Calculated properties

(001) face of silicon (2×1 structure, rest of the surface covered with H), gain peak (mostly the Ge-H stretch of GeH bonded to three Si) in the infrared difference spectrum (after less before, reacting groups only, field normal to the surface, 20 cm-1 line width) of the step Cl* + H* → HCl(g) (with one atom from each of two neighbouring top atoms that aren't dimerised (SiH-Cl and GeH-H); each site atom also has an outer H), 2.4 nm² cell / r2SCAN+rVV10 (remark: not checked against measurements; this method's intensities are noisy on Si and Ge, and weak ones by twofold or more; the product may have lower forms) / increase in infrared intensity per cell (equivalent single line of the same height): 25 km/mol